Computed values

When the reaction AlH3* → Al vacancy + AlH3(g) at a top Al atom (originally bonded to 3 O and 3 F) on fluorinated α-Al2O3(0001), with 15.3 F per nm² (1.37 nm² cell) is calculated with HSE06-D3(BJ)//r2SCAN+rVV10 (remark: not checked against measurements), the etch product desorption energy is 3.64 eV.
When the reaction Hf(NH3)2* + 4 F* → Hf vacancy + HfF4(NH3)2(g) at a top Hf atom (originally bonded to 5 F and 1 O) on amorphous HfO2 with 6.7 F per nm² (1.19 nm² cell) is calculated with RPBE//r2SCAN+rVV10 (remark: not checked against measurements; a state may be metastable; one patch of a glass that a learned potential made; the surface is metastable, as it has a lower form), the etch product desorption energy is 1.55 eV.